Computed values

According to PBEsol, N$_4$Nb$_3$Ta [C2/m, No. 12] (at a pressure of 2.5 GPa) has a cell volume per atom of 10.5 A^3/atom.
According to PBE+D3, pyrochlore bismuth stannate (+2% strain applied along the [001] axis) has a m$_e$* of 0.40 m₀.
At the SCAN level, Al$_2$AsInN$_2$ [I$\bar{4}$m2, No. 119] shows a mean density of states in a window of roughly ±0.2 eV centred on E$_F$ of 0.144 states/eV per atom.
At the PBE+U level, Fe$_2$Na$_7$O$_6$Rb [C2/m, No. 12] shows a maximum local spin moment of 3.680 Bohr magnetons.
According to PBE, Sn$_4$Ta$_3$Zr$_3$ [Amm2, No. 38] has a formation energy per atom of -0.12 eV atom⁻¹.
At the r2SCAN level, Ca$_2$NbO$_6$Sn [I4/m, No. 87] (at a pressure of 2.5 GPa) shows a relative volume change of -1.602 %.
At the PET-OMat-S (machine-learned potential) level, MnO$_2$Zn [Pmc2$_1$, No. 26] (ε$_{biax}$ = -3% in the (001) plane) shows a cell volume per atom of 12.9 A^3/atom.
At the PBE+U level, Ba$_2$FeO$_7$Sn$_2$ [P$\bar{4}$2$_1$m, No. 113] shows a maximum local spin moment of 3.710 Bohr magnetons.